Simulation summary

## CaCl4 (#2)
PBEsol results
transverse sound velocity v_t of the polycrystalline aggregate: 1.778 km/s
Debye temperature from elastic wave velocities: 199.7 K

## SnCdAgCuS4 (#82)
PBEsol results
transverse sound velocity v_t of the polycrystalline aggregate: 2.017 km/s
Debye temperature from elastic wave velocities: 240.9 K

## NiCo3Cr (#8)
MEAM (force field) results
transverse sound velocity v_t of the polycrystalline aggregate: 2.777 km/s
Debye temperature from elastic wave velocities: 416.3 K

## NbBiSr2O6 (#12)
PBEsol results
transverse sound velocity v_t of the polycrystalline aggregate: 2.781 km/s
Debye temperature from elastic wave velocities: 380.1 K

## Ba2Sc2O5 (C2/m)
r2SCAN results
transverse sound velocity v_t of the polycrystalline aggregate: 3.019 km/s
Debye temperature from elastic wave velocities: 393.0 K

## SnInIBr2 (#12)
PET-MAD-S 1.6 (machine-learned potential) results
transverse sound velocity v_t of the polycrystalline aggregate: 1.011 km/s
Debye temperature from elastic wave velocities: 98.94 K

## dipalladium silicide (#129)
PBEsol results
transverse sound velocity v_t of the polycrystalline aggregate: 2.529 km/s
Debye temperature from elastic wave velocities: 349.0 K
observed: Pd2Si (P-62m): Debye temperature 337 K (calorimetric, low-temperature specific heat)

## Ga2Fe2RhCo3 (#69)
MACE-MPA-0 (machine-learned potential) results
transverse sound velocity v_t of the polycrystalline aggregate: 3.030 km/s
Debye temperature from elastic wave velocities: 435.4 K

## Ga2AlCo3 (#164)
PET-OMAD-S (machine-learned potential) results
transverse sound velocity v_t of the polycrystalline aggregate: 3.068 km/s
Debye temperature from elastic wave velocities: 454.3 K

## NbTaCu2O6 (#12)
PBEsol results
transverse sound velocity v_t of the polycrystalline aggregate: 2.000 km/s
Debye temperature from elastic wave velocities: 277.2 K

## Ag2SrSiS4 (#23)
PBEsol results
transverse sound velocity v_t of the polycrystalline aggregate: 2.071 km/s
Debye temperature from elastic wave velocities: 250.4 K

## PdNi2Ti2 (#12)
PET-OMat-S (machine-learned potential) results
transverse sound velocity v_t of the polycrystalline aggregate: 2.411 km/s
Debye temperature from elastic wave velocities: 337.9 K